- Cu3CdSeI3 in P-3m1: r²SCAN+D4 (remark: or more) hole mass in the heaviest direction 50 mₑ
- Cs1 O2 Sb1 in C2/c, monoclinic: r²SCAN+rVV10 hole mass in the heaviest direction 17.14 mₑ, holes' distance to the next band at their edge 1.19 eV, electrons' least distance to the next band, among the states near their edge 0.83 eV, holes' least distance to the next band, among the states near their edge 0.93 eV, distance from the electrons' edge to the other spin's 0.00 eV, distance from the holes' edge to the other spin's 0.00 eV
- Bi2 Pb1 S4 in Imma, orthorhombic: r²SCAN+rVV10 hole mass in the heaviest direction 0.16 mₑ, holes' distance to the next band at their edge 0.09 eV, electrons' least distance to the next band, among the states near their edge 0.16 eV, holes' least distance to the next band, among the states near their edge 0.08 eV, greatest mass of either carrier in any direction 0.45 mₑ
- Ge1 O6 Sr1 Te1 in P312, trigonal: DFT-r2SCAN hole mass in the heaviest direction 9.154 mₑ, holes' distance to the next band at their edge 0.28 eV
- Br6 Hg1 Pb2 in P-1, triclinic: DFT-r2SCAN hole mass in the heaviest direction 4.84 mₑ, density-of-states mass of the holes 2.59 mₑ, holes' distance to the next band at their edge 0.39 eV, holes' least distance to the next band, among the states near their edge 0.19 eV
- Br1 Sc1 Te1 in Pmmn, orthorhombic: r²SCAN+rVV10 hole mass in the heaviest direction 30.23 mₑ, holes' distance to the next band at their edge 0.84 eV, electrons' least distance to the next band, among the states near their edge 0.00 eV, holes' least distance to the next band, among the states near their edge 0.67 eV, hole mass in the lightest direction within the layers 0.19 mₑ, ratio of the heaviest to the lightest hole mass within the layers 2.3
- Br4 Cu3 Ga3 Se4 in P-4, tetragonal: DFT-r2SCAN hole mass in the heaviest direction 16.22 mₑ, density-of-states mass of the holes 6.27 mₑ, holes' distance to the next band at their edge 0.00 eV, holes' least distance to the next band, among the states near their edge 0.00 eV, mean electron mass within the layers 0.22 mₑ
- B1 Ga1 O5 Zn2 in Pbam, orthorhombic: DFT-r2SCAN hole mass in the heaviest direction 4.50 mₑ, holes' distance to the next band at their edge 0.39 eV, electrons' least distance to the next band, among the states near their edge 1.31 eV, holes' least distance to the next band, among the states near their edge 0.13 eV, distance from the electrons' edge to the other spin's 0.00 eV, distance from the holes' edge to the other spin's 0.00 eV
- Ga1 In1 Si2 Te6 in R3, rhombohedral: r²SCAN+rVV10 hole mass in the heaviest direction 1.49 mₑ, holes' distance to the next band at their edge 0.36 eV, electrons' least distance to the next band, among the states near their edge 0.32 eV, holes' least distance to the next band, among the states near their edge 0.00 eV, complexity factor of the electrons 6.1
- In1 Te1 in Cmc21, orthorhombic: DFT-r2SCAN hole mass in the heaviest direction 1.48 mₑ, density-of-states mass of the holes 1.46 mₑ, holes' distance to the next band at their edge 0.02 eV, holes' least distance to the next band, among the states near their edge 0.00 eV, mean hole mass within the layers 0.45 mₑ; vs lab value: In1 Te1 (tetragonal, I4/mcm): hole mass = 0.26 m_e
- K1 La1 S4 Si1 in P21, monoclinic: r²SCAN+rVV10 (remark: or more) hole mass in the heaviest direction 50 mₑ
- Li3CuS2 in Ibam: r²SCAN+rVV10 hole mass in the heaviest direction 1.84 mₑ, holes' distance to the next band at their edge 0.44 eV, electrons' least distance to the next band, among the states near their edge 0.65 eV, holes' least distance to the next band, among the states near their edge 0.37 eV
- molybdomenite (PbSeO3): r²SCAN+rVV10 hole mass in the heaviest direction 7.54 mₑ, holes' distance to the next band at their edge 0.61 eV, electrons' least distance to the next band, among the states near their edge 0.43 eV, holes' least distance to the next band, among the states near their edge 0.24 eV
- Cs2Al2As2O7 in P-3m1: a calculation of effective masses (r²SCAN on HSE06's structure, without spin-orbit coupling) (remark: or more) hole mass in the heaviest direction 50 mₑ
- anti-Ruddlesden–Popper Ca4Bi2O: r²SCAN+rVV10 hole mass in the heaviest direction 0.61 mₑ, holes' distance to the next band at their edge 0.00 eV, electrons' least distance to the next band, among the states near their edge 0.38 eV, holes' least distance to the next band, among the states near their edge 0.00 eV, mean mass of the heavier carrier 0.37 mₑ
- Cs1 Te2 Y1 in R-3m, rhombohedral: r²SCAN+rVV10 hole mass in the heaviest direction 6.59 mₑ, density-of-states mass of the holes 1.14 mₑ, holes' distance to the next band at their edge 0.00 eV, holes' least distance to the next band, among the states near their edge 0.00 eV
- tetragonal scheelite BiVO4 in I41/a: DFT-r2SCAN hole mass in the heaviest direction 1.87 mₑ, holes' distance to the next band at their edge 0.75 eV, electrons' least distance to the next band, among the states near their edge 0.34 eV, holes' least distance to the next band, among the states near their edge 0.48 eV, distance from the electrons' edge to the other spin's 0.00 eV, distance from the holes' edge to the other spin's 0.00 eV
- beta-TeO2 in Pbca: DFT-r2SCAN hole mass in the heaviest direction 2.71 mₑ, holes' distance to the next band at their edge 0.26 eV, electrons' least distance to the next band, among the states near their edge 0.45 eV, holes' least distance to the next band, among the states near their edge 0.00 eV, distance from the electrons' edge to the other spin's 0.00 eV, distance from the holes' edge to the other spin's 0.00 eV
- chalcopyrite CuBS2: r²SCAN+rVV10 hole mass in the heaviest direction 0.98 mₑ, holes' distance to the next band at their edge 0.27 eV, electrons' least distance to the next band, among the states near their edge 1.15 eV, holes' least distance to the next band, among the states near their edge 0.23 eV
- Cl1 In1 Se1 Sn1 in Cmcm, orthorhombic: DFT-r2SCAN hole mass in the heaviest direction 0.70 mₑ, holes' distance to the next band at their edge 0.64 eV, electrons' least distance to the next band, among the states near their edge 0.00 eV, holes' least distance to the next band, among the states near their edge 0.27 eV
- Cl4 Cs2 I2 Pd1 in I4/mmm, tetragonal: DFT-r2SCAN hole mass in the heaviest direction 1.745 mₑ, holes' distance to the next band at their edge 0.00 eV, greatest mass of either carrier in any direction 3.62 mₑ, greater of the two carriers' density-of-states masses 5.29 mₑ
- rock-salt BaO: DFT-r2SCAN hole mass in the heaviest direction 1.05 mₑ, holes' distance to the next band at their edge 0.23 eV, electrons' least distance to the next band, among the states near their edge 4.11 eV, holes' least distance to the next band, among the states near their edge 0.14 eV, distance from the electrons' edge to the other spin's 0.00 eV, distance from the holes' edge to the other spin's 0.00 eV
- As1 Cr1 K2 in Cmcm, orthorhombic: r²SCAN+rVV10 hole mass in the heaviest direction 4.77 mₑ, holes' distance to the next band at their edge 0.00 eV, electrons' least distance to the next band, among the states near their edge 0.00 eV, holes' least distance to the next band, among the states near their edge 0.00 eV
- O1 Sn1 in C2/c, monoclinic: DFT-r2SCAN hole mass in the heaviest direction 1.73 mₑ, holes' distance to the next band at their edge 1.33 eV, electrons' least distance to the next band, among the states near their edge 0.29 eV, holes' least distance to the next band, among the states near their edge 1.14 eV, electron mass in the lightest direction within the layers in r2SCAN 0.20 mₑ, ratio of the heaviest to the lightest electron mass within the layers in r2SCAN 3.7